Calculated properties

Calculations on Zr migration by the vacancy mechanism in cubic Y2O3 (space group Ia-3) (path: the lowest for long-range travel, on Y's site, paired with a vacancy of Y, charge -2) with DFT-HSE06 (remark: a rival form or path lies close; not checked against measurements) yield a migration volume (positive if pressure raises the barrier) of 6.6 Å³, a slope of the migration barrier with tensile biaxial strain in the (001) plane (minimum over orientations) of -260 meV/%, a slope of the migration barrier with tensile biaxial strain in the (001) plane (maximum over orientations) of 65 meV/%, a slope of the migration barrier with tensile strain under uniaxial stress along [110] (minimum over orientations) of -151 meV/% and a slope of the migration barrier with tensile strain under uniaxial stress along [110] (maximum over orientations) of 50 meV/%.

Calculations on Co migration by the vacancy mechanism in Ni (space group Fm-3m) (path: the lowest for long-range travel, on Ni's site, paired with a vacancy of Ni) with RPBE (remark: a rival form or path lies close; this method missed its lab check) yield a migration volume (positive if pressure raises the barrier) of 2.0 Å³, a slope of the migration barrier with tensile biaxial strain in the (111) plane (minimum over orientations) of -34 meV/%, a slope of the migration barrier with tensile biaxial strain in the (111) plane (maximum over orientations) of -29 meV/%, a slope of the migration barrier with tensile strain under uniaxial stress along [100] (minimum over orientations) of -76 meV/% and a slope of the migration barrier with tensile strain under uniaxial stress along [100] (maximum over orientations) of 28 meV/%.